With r2SCAN, we obtain for O adsorbed on monolayer Os on Pt/Re(0001) under -2% strain an E<sub>ad</sub> of O at 1/4 ML coverage of -3.15 eV, a ΔE<sub>ads</sub>(O, 1/4 → 1/2 ML) of -2.81 eV, an incremental adsorption energy of O from 1/2 to 1 ML coverage of -1.79 eV and an ω<sub>⊥</sub> of adsorbed O at θ = 1/4 ML of 539 cm^-1. Calculations on oxygen on +4.2%-strained Ir_ML/Cu(111) with PET-MAD (a learned potential) yield an E<sub>ad</sub> of O at 1/4 ML coverage of -3.26 eV, a ΔE<sub>ads</sub>(O, 1/4 → 1/2 ML) of -2.47 eV, an incremental adsorption energy of O from 1/2 to 1 ML coverage of -0.576 eV and an ω<sub>⊥</sub> of adsorbed O at θ = 1/4 ML of 579 cm^-1.